According to HSE, IrSbS [Pca2_1, no. 29] has a computed minimum vertical gap between the valence and conduction bands of 2.31 eV and a computed fundamental gap including spin–orbit effects of 1.76 eV.
According to r²SCAN, Ba2Sb2O7 [Imma, no. 74] has an E_f of -2.24 eV/atom.
According to HSE, Cu2AlBS4 [I-4, no. 82] has a computed E_gap of 3.00 eV.
At the r2SCAN+rVV10 level, KSrCl3 [R-3, no. 148] shows a V/N of 32.9 Å³/atom.